DFT results

rhombohedral NaRh(CO₃)₂ in R-3, #148 / r²SCAN / B/G: 1.79 / longitudinal sound velocity: 5.85 km s⁻¹ / speed of sound (transverse waves): 3.31 km s⁻¹ / Debye sound velocity vD: 3.68 km s⁻¹ / Debye temperature (ΘD): 503 K / κL,min: 1.5 W/m-K
orthorhombic Y₂CoIrAl₄ in Amm2, #38 / r²SCAN (remark: metallic, and in good metals electrons carry most of the heat) / B/G: 1.95 / longitudinal sound velocity: 5.26 km s⁻¹ / speed of sound (transverse waves): 2.90 km s⁻¹ / Debye sound velocity vD: 3.24 km s⁻¹ / Debye temperature (ΘD): 365 K / κL,min: 0.88 W/m-K
rhombohedral BiRhO₃ in R3c, #161 / r²SCAN / B/G: 2.50 / longitudinal sound velocity: 4.82 km s⁻¹ / speed of sound (transverse waves): 2.46 km s⁻¹ / Debye sound velocity vD: 2.76 km s⁻¹ / Debye temperature (ΘD): 355 K / κL,min: 1.0 W/m-K
cubic neodymium monotelluride in Fm-3m, #225 / r²SCAN+rVV10 (remark: metallic, and in good metals electrons carry most of the heat) / B/G: 2.66 / longitudinal sound velocity: 3.71 km s⁻¹ / speed of sound (transverse waves): 1.86 km s⁻¹ / Debye sound velocity vD: 2.08 km s⁻¹ / Debye temperature (ΘD): 196 K / κL,min: 0.41 W/m-K
tetragonal Ba₂Zn₃Sb₂O₂ in I4/mmm, #139 / r²SCAN / B/G: 2.04 / longitudinal sound velocity: 3.92 km s⁻¹ / speed of sound (transverse waves): 2.13 km s⁻¹ / Debye sound velocity vD: 2.38 km s⁻¹ / Debye temperature (ΘD): 255 K / κL,min: 0.59 W/m-K
orthorhombic Sr₄Ag₃In in Pmm2, #25 / r²SCAN (remark: metallic, and in good metals electrons carry most of the heat) / B/G: 2.33 / longitudinal sound velocity: 3.02 km s⁻¹ / speed of sound (transverse waves): 1.58 km s⁻¹ / Debye sound velocity vD: 1.76 km s⁻¹ / Debye temperature (ΘD): 164 K / κL,min: 0.34 W/m-K
tetragonal YScRh₂ in P4/mmm, #123 / r²SCAN (remark: metallic, and in good metals electrons carry most of the heat) / B/G: 2.94 / longitudinal sound velocity: 4.97 km s⁻¹ / speed of sound (transverse waves): 2.40 km s⁻¹ / Debye sound velocity vD: 2.70 km s⁻¹ / Debye temperature (ΘD): 306 K / κL,min: 0.79 W/m-K
tetragonal Ni₂RhCu in I4/mmm, #139 / r²SCAN (remark: metallic, and in good metals electrons carry most of the heat) / B/G: 2.43 / longitudinal sound velocity: 5.70 km s⁻¹ / speed of sound (transverse waves): 2.93 km s⁻¹ / Debye sound velocity vD: 3.29 km s⁻¹ / Debye temperature (ΘD): 431 K / κL,min: 1.2 W/m-K
Ag2IrF8 in C2/m / r²SCAN+rVV10 (remark: metallic, and in good metals electrons carry most of the heat) / B/G: 4.04 / longitudinal sound velocity: 2.87 km s⁻¹ / speed of sound (transverse waves): 1.24 km s⁻¹ / Debye sound velocity vD: 1.40 km s⁻¹ / Debye temperature (ΘD): 173 K / κL,min: 0.51 W/m-K
tetragonal GdNi₄P₂ in P4₂/mnm, #136 / r²SCAN (remark: metallic, and in good metals electrons carry most of the heat) / B/G: 2.13 / longitudinal sound velocity: 5.88 km s⁻¹ / speed of sound (transverse waves): 3.16 km s⁻¹ / Debye sound velocity vD: 3.53 km s⁻¹ / Debye temperature (ΘD): 448 K / κL,min: 1.2 W/m-K
cubic Hf₂Pt in Fd-3m, #227 / r²SCAN / B/G: 2.21 / longitudinal sound velocity: 4.12 km s⁻¹ / speed of sound (transverse waves): 2.19 km s⁻¹ / Debye sound velocity vD: 2.45 km s⁻¹ / Debye temperature (ΘD): 268 K / κL,min: 0.64 W/m-K
tetragonal Ag₃SnSe₄ in I-42m, #121 / r²SCAN+rVV10 (remark: metallic, and in good metals electrons carry most of the heat) / B/G: 6.17 / longitudinal sound velocity: 3.38 km s⁻¹ / speed of sound (transverse waves): 1.23 km s⁻¹ / Debye sound velocity vD: 1.40 km s⁻¹ / Debye temperature (ΘD): 140 K / κL,min: 0.36 W/m-K
monoclinic TaTe₃ in P2₁/m, #11 / r²SCAN+rVV10 (remark: metallic, and in good metals electrons carry most of the heat) / B/G: 1.72 / longitudinal sound velocity: 2.53 km s⁻¹ / speed of sound (transverse waves): 1.45 km s⁻¹ / Debye sound velocity vD: 1.61 km s⁻¹ / Debye temperature (ΘD): 157 K / κL,min: 0.33 W/m-K
Y4Sb3Se in Cmmm / r²SCAN+rVV10 (remark: metallic, and in good metals electrons carry most of the heat) / B/G: 1.58 / longitudinal sound velocity: 4.66 km s⁻¹ / speed of sound (transverse waves): 2.73 km s⁻¹ / Debye sound velocity vD: 3.03 km s⁻¹ / Debye temperature (ΘD): 296 K / κL,min: 0.61 W/m-K
Y3RhPd2 in Cmmm / r²SCAN (remark: metallic, and in good metals electrons carry most of the heat) / B/G: 2.92 / longitudinal sound velocity: 4.40 km s⁻¹ / speed of sound (transverse waves): 2.13 km s⁻¹ / Debye sound velocity vD: 2.40 km s⁻¹ / Debye temperature (ΘD): 259 K / κL,min: 0.64 W/m-K
La4PNTe2 in P2/m / r²SCAN+rVV10 (remark: metallic, and in good metals electrons carry most of the heat) / B/G: 1.87 / longitudinal sound velocity: 4.50 km s⁻¹ / speed of sound (transverse waves): 2.51 km s⁻¹ / Debye sound velocity vD: 2.80 km s⁻¹ / Debye temperature (ΘD): 275 K / κL,min: 0.58 W/m-K
Ta3PdAu in I4mm / r²SCAN (remark: metallic, and in good metals electrons carry most of the heat) / B/G: 2.78 / longitudinal sound velocity: 4.37 km s⁻¹ / speed of sound (transverse waves): 2.15 km s⁻¹ / Debye sound velocity vD: 2.42 km s⁻¹ / Debye temperature (ΘD): 279 K / κL,min: 0.73 W/m-K
monoclinic FePdAs in P2₁/m, #11 / r²SCAN (remark: metallic, and in good metals electrons carry most of the heat) / B/G: 3.95 / longitudinal sound velocity: 4.36 km s⁻¹ / speed of sound (transverse waves): 1.90 km s⁻¹ / Debye sound velocity vD: 2.14 km s⁻¹ / Debye temperature (ΘD): 261 K / κL,min: 0.76 W/m-K
tetragonal MgGaAlSe₄ in I-4, #82 / r²SCAN+rVV10 / B/G: 1.89 / longitudinal sound velocity: 4.08 km s⁻¹ / speed of sound (transverse waves): 2.27 km s⁻¹ / Debye sound velocity vD: 2.53 km s⁻¹ / Debye temperature (ΘD): 257 K / κL,min: 0.56 W/m-K
C36 Laves phase ScFe₂ / r²SCAN / B/G: 1.86 / longitudinal sound velocity: 5.74 km s⁻¹ / speed of sound (transverse waves): 3.21 km s⁻¹ / Debye sound velocity vD: 3.57 km s⁻¹ / Debye temperature (ΘD): 436 K / κL,min: 1.1 W/m-K
rhombohedral Nb₃Mo₃AlSn in R3, #146 / r²SCAN (remark: metallic, and in good metals electrons carry most of the heat) / B/G: 2.11 / longitudinal sound velocity: 6.09 km s⁻¹ / speed of sound (transverse waves): 3.28 km s⁻¹ / Debye sound velocity vD: 3.67 km s⁻¹ / Debye temperature (ΘD): 425 K / κL,min: 1.1 W/m-K
rhombohedral Rb₂Pt(IO₃)₆ in R-3, #148 / r²SCAN / B/G: 1.33 / longitudinal sound velocity: 3.23 km s⁻¹ / speed of sound (transverse waves): 1.98 km s⁻¹ / Debye sound velocity vD: 2.18 km s⁻¹ / Debye temperature (ΘD): 258 K / κL,min: 0.63 W/m-K
tetragonal Nb₂PdCu in P4/mmm, #123 / r²SCAN (remark: metallic, and in good metals electrons carry most of the heat) / B/G: 3.47 / longitudinal sound velocity: 5.22 km s⁻¹ / speed of sound (transverse waves): 2.38 km s⁻¹ / Debye sound velocity vD: 2.69 km s⁻¹ / Debye temperature (ΘD): 321 K / κL,min: 0.90 W/m-K
orthorhombic ZrGaGe in Cmcm, #63 / r²SCAN (remark: metallic, and in good metals electrons carry most of the heat) / B/G: 1.51 / longitudinal sound velocity: 5.45 km s⁻¹ / speed of sound (transverse waves): 3.23 km s⁻¹ / Debye sound velocity vD: 3.58 km s⁻¹ / Debye temperature (ΘD): 405 K / κL,min: 0.96 W/m-K
SrCu8Zn4 in I4/mmm / r²SCAN (remark: metallic, and in good metals electrons carry most of the heat) / B/G: 2.82 / longitudinal sound velocity: 4.21 km s⁻¹ / speed of sound (transverse waves): 2.07 km s⁻¹ / Debye sound velocity vD: 2.32 km s⁻¹ / Debye temperature (ΘD): 286 K / κL,min: 0.79 W/m-K
L21 SmCu₂In / r²SCAN (remark: metallic, and in good metals electrons carry most of the heat) / B/G: 2.32 / longitudinal sound velocity: 4.04 km s⁻¹ / speed of sound (transverse waves): 2.11 km s⁻¹ / Debye sound velocity vD: 2.37 km s⁻¹ / Debye temperature (ΘD): 266 K / κL,min: 0.66 W/m-K
rhombohedral Sr₂RuIrO₆ in R-3, #148 / r²SCAN / B/G: 2.82 / longitudinal sound velocity: 6.04 km s⁻¹ / speed of sound (transverse waves): 2.96 km s⁻¹ / Debye sound velocity vD: 3.33 km s⁻¹ / Debye temperature (ΘD): 430 K / κL,min: 1.3 W/m-K
tetragonal Nb₄Co₅As₅ in I-4, #82 / r²SCAN / B/G: 1.93 / longitudinal sound velocity: 6.08 km s⁻¹ / speed of sound (transverse waves): 3.36 km s⁻¹ / Debye sound velocity vD: 3.75 km s⁻¹ / Debye temperature (ΘD): 444 K / κL,min: 1.1 W/m-K
LaScNpO6 in P-31c / r²SCAN / B/G: 2.63 / longitudinal sound velocity: 5.42 km s⁻¹ / speed of sound (transverse waves): 2.72 km s⁻¹ / Debye sound velocity vD: 3.05 km s⁻¹ / Debye temperature (ΘD): 369 K / κL,min: 1.0 W/m-K
cubic Dy₆Zn₂₃ in Fm-3m, #225 / r²SCAN (remark: metallic, and in good metals electrons carry most of the heat) / B/G: 1.76 / longitudinal sound velocity: 4.25 km s⁻¹ / speed of sound (transverse waves): 2.42 km s⁻¹ / Debye sound velocity vD: 2.69 km s⁻¹ / Debye temperature (ΘD): 312 K / κL,min: 0.77 W/m-K
pyrite-type nickel disulfide in Pa-3, #205 / r²SCAN / B/G: 1.34 / longitudinal sound velocity: 6.51 km s⁻¹ / speed of sound (transverse waves): 3.98 km s⁻¹ / Debye sound velocity vD: 4.40 km s⁻¹ / Debye temperature (ΘD): 526 K / κL,min: 1.3 W/m-K
Y3AgGa in Cmcm / r²SCAN (remark: metallic, and in good metals electrons carry most of the heat) / B/G: 1.93 / longitudinal sound velocity: 4.24 km s⁻¹ / speed of sound (transverse waves): 2.35 km s⁻¹ / Debye sound velocity vD: 2.62 km s⁻¹ / Debye temperature (ΘD): 264 K / κL,min: 0.57 W/m-K